Si-N bond breaking in silicon nitride (modeled by the cluster Si(NH2)F2-NHSiH3) by an aqueous etchant of HF plus HCl, 3 further explicit waters, etchant at 1 mol/L, its parts already together, associative path by PBE0-D3(BJ)/SMD//B3LYP-D4 (remark: this method missed its lab check) → ΔG of the reactant complex vs. separated reactants (25 °C) 5.0 kJ/mol, ΔG‡(TS1) vs. separated reactants (Si–F formation, 25 °C) 12.7 kJ/mol, G_rel of the 1st intermediate (adduct, T = 25 °C, referenced to separated reactants) -40.1 kJ/mol, free energy of the second transition state (2 hydrogen transfers) with respect to the isolated reactants at 25 °C -35.7 kJ/mol, G(INT2, adduct) − G(separated reactants) at 25 °C -42.0 kJ/mol, Int3 adduct free energy vs. free reactants (25 °C) -99.8 kJ/mol